Simulation summary

RuVO5 (Cmc21) by r2SCAN+U → maximum magnetic moment on an individual atom 1.04 μ_B, saturation magnetisation μ_0M_s 0.00 T, lowest energy among non-FM spin configurations, referenced to FM -165.9 meV per magnetic atom
Cs2NaGaF6 (I-4) by r²SCAN → enthalpy of formation -2.94 eV atom⁻¹
Mg2Nb2C (P-3m1) by r²SCAN → enthalpy of formation -0.29 eV atom⁻¹
Cs2ThF6 (P-31m) by HSE06 → calculated bandgap energy 8.03 eV